Computed values

LaY2GaO6 (space group Cmc21, no. 36) by derived from the RPA on formation and cohesion (on PBEsol's orbitals) -> RPA-calculated energy of formation per atom of oxygen -5.63 eV
Ba3Ti3O6(BO3)2 (space group P-62m, no. 189) by derived from the RPA on formation and cohesion (on PBEsol's orbitals) -> RPA-calculated energy of formation per atom of oxygen -5.23 eV
orthorhombic lanthanum scandium oxide by derived from the RPA on formation and cohesion (on PBEsol's orbitals) -> RPA-calculated energy of formation per atom of oxygen -6.27 eV
double perovskite Ba2ScNbO6 by derived from the RPA on formation and cohesion (on PBEsol's orbitals) -> RPA-calculated energy of formation per atom of oxygen -5.61 eV